We ran PET-OMAD-S (machine-learned potential) on In2GaAlS6 (space group C2/c, #15) and found that its V/N is 22.3 Å3/atom.

We ran LDA on HfZrAl (space group P63/mmc, #194) and found that its V/N is 19.1 Å3/atom.

When MgAg2SiTe4 (space group I-42m, #121) is calculated with r2SCAN, the V/N is 31.3 Å3/atom.

We ran LDA on Ba2Mn2CoNiP4 (space group C222, #21) and found that its V/N is 17.1 Å3/atom.

We ran SevenNet-0 (machine-learned potential) on GdYNb2O8 (space group I-4m2, #119) and found that its V/N is 15.4 Å3/atom.

When VFe4Pt5 (space group P4/mmm, #123) is calculated with PBEsol, the V/N is 13.5 Å3/atom.

We ran r²SCAN-L on Sc4SbTeSe2 (space group P2/m, #10) and found that its V/N is 22.8 Å3/atom.

We ran PBEsol on LaAu2AgAl2 (space group P-3m1) and found that its V/N is 20.0 Å3/atom.